Simulation summary

tetragonal SrTiO<sub>3</sub>, Br at the O position (4-fold site), dopant: Br, 16.7%; PBEsol; lattice constant a: 6.677 Å; lattice constant c: 7.176 Å; mean distance from the doped site to its 2 nearest neighbours: 2.722 Å; change in volume per atom: 35.01 %
LaMn<sub>2</sub>Ir<sub>2</sub>As<sub>12</sub> in C2/m; PBE; mean distance from Mn to its 6 nearest neighbours: 2.383 Å